With DFT-LDA, we obtain for C18H10Te4 (space group P-1) (remark: doubtful: it includes the strain energy of another functional's geometry) an E_f of 0.22 eV/atom.
With HSE06+D3, we obtain for BNH5I (space group Cmc21) a lowest photon energy hν with α ≥ 10 μm⁻¹ of 6.095 eV, an optical reflectivity at a wavelength of 589 nm of 7.307 %, an index of refraction at 589 nm of 1.741, a k (589 nm) of 0.000, an index of refraction at 193 nm of 2.362 and a k (193 nm) of 0.435.
Calculations on Hf3MgN4 (space group I4/mmm) (+2.25% [001] uniaxial strain, lateral dimensions fixed) with r²SCAN yield an average DOS within approximately ±0.2 eV of the Fermi level of 0.191 states/eV per atom and a uniaxial stress (tension positive) of 10.27 GPa.
With DFT-LDA, we obtain for Bi2PrLi3 (space group P-3m1) a net magnetization of 0.37 μ_B/atom.
Calculations on NiTi (space group P-3) (+1% uniaxial strain along [0001]) with EAM (force field) (remark: doubtful) yield an energy relative to the unstrained structure of 0.957 meV atom⁻¹ and a uniaxial stress (tension positive) of 2.137 GPa.
Calculations on Li2C2N2SeS (space group P1) (P1 order with 56% unlike pairs) with GGA-PBEsol (remark: doubtful: the cell isn't fully relaxed) yield an average volume per atom of 21.7 Å³ per atom.
With PET-OMAD-S (machine-learned potential), we obtain for SnCdCu2Se3Te (space group Ama2) an E_f of -0.28 eV/atom.
With r²SCAN, we obtain for La4Ni6Au2SiGe7 (space group I-42m) (+2% biaxial strain in the (001) plane) an average volume per atom of 18.2 Å³ per atom.
With SevenNet-l3i5 (machine-learned potential), we obtain for Er2NO (space group R-3m) (remark: not the ground state; without LO-TO splitting) a highest optical phonon frequency at Γ of 401 cm⁻¹.
Calculations on BaNi2Si (space group P63/mmc) with MACE-MPA-0 (machine-learned potential) yield a minimum optical phonon frequency ω_min at the Γ point (imaginary modes negative) of 37.25 cm⁻¹.
Calculations on In3P2Sb (space group I4/mmm) (at 2 GPa) with HISS yield a calculated band gap of 0.00 eV.
Calculations on Pt2YB2 (space group Fddd) with GGA-PBEsol (remark: without LO-TO splitting) yield a highest optical phonon frequency at Γ of 799 cm⁻¹.
With r²SCAN, we obtain for HfZr2SiC4 (space group P3m1) (at 5 GPa) an average volume per atom of 14.4 Å³ per atom.
Calculations on C5H4N2O3S2 (space group P-1) (at 1 GPa) with r2SCAN+D3(BJ) yield a longest S bond length in the first coordination shell of 1.755 Å and a volume strain ε_V of -4.724 %.
Calculations on GaNBr (space group C2/m) with HSE (remark: doubtful: it includes the strain energy of another functional's geometry) yield an E_f of -0.38 eV/atom.
Calculations on alpha-tellurium(IV) oxide (space group P41212) (uniaxial strain ε = -2% along [001]) with HSE (remark: doubtful: two programs disagree under PBEsol) yield an average distance from each atom to its closest neighbor of 1.871 Å and a shortest O–X distance (X in the first shell) of 1.871 Å.